DFT results

| Crystal | Space group | System | Method | DOS near E_F (about ±0.4 eV) [states/eV per atom] |
|---|---|---|---|---|
| TaWCr2 | Fm-3m | neutral Cr vacancy, 32-atom cell | r²SCAN+rVV10 | 0.694 |